DFT results

| Compound | System | Functional | Remark | Binding energy E$_{b}$ of the zinc 2p3/2 level with respect to the vacuum level of the surface without adsorbates (calibrated to one measured line) [eV] |
|---|---|---|---|---|
| unfunctionalized (10$\bar{1}$0) face of ZnO in the wurtzite structure | surface Zn atom (bonded to 2 O, and to 2 F of the adsorbate; 0.1 Å below the adsorbate-free surface's top heavy atom) beside reacted MoF6 (split into F5MoO (with O from the slab, on Zn) and F (on Zn)), coverage 0.75 per nm² | HSE06 ΔSCF on r2SCAN+rVV10 geometries | its lab check passed, but had no case like this; its calibration, in a metal, may not carry over; other products may be lower | 1027.18 |